Calculated properties

ωB97M-V//r2SCAN+rVV10 predicts that acetic acid adsorbed on amorphous Si3N4 with 4.3 F and 4.3 NH per nm² (coverage 0.86 per nm², reacted: split into C2H3O2 (on Si) and H (on N), 1 O-H bond opened) (remark: not checked against measurements; one small patch, and a learned potential made the glass; the surface is metastable, as it has a lower form; other products may be lower) has a reactive adsorption energy from the gas (negative if exothermic) of -0.95 eV.

r2SCAN+rVV10 gives La,H-codoped t-Hf0.5Zr0.5O2 (P42/nmc) with 6.25% La on the cation sublattice and 3.12% H on the anion sublattice (cell and ions relaxed to zero stress, single Hf15Zr15La2O62H2 SQS cell) (remark: not checked against measurements) a mean optical permittivity of 4.93.